crystal  space group  system  functional  remark  smallest-magnitude principal value of the ²⁹Si hyperfine tensor [MHz]  middle principal silicon-29 HFC value by magnitude [MHz]  ²⁹Si A-tensor eigenvalue of greatest magnitude [MHz]
diamond cubic Si  Fd-3m  Au on Si's site next to interstitial Na, charge -1, spin 1/2, about C1 symmetry, nucleus: Si with 4 Si at 2.35 to 2.36 Å, 3.83 Å from the atom with the most spin  HSE  the isotropic part lacks core polarization  -18.2  -18.8  -29.1
3C-SiC  -  W replacing Si, 3C polytype, charge +1, spin 1/2, about D2d symmetry, nucleus: Si with 4 C at 1.88 to 1.89 Å, 6.18 Å from the atom with the most spin, mean of 8 alike  HSE  the isotropic part lacks core polarization  -1.89  -1.89  -2.34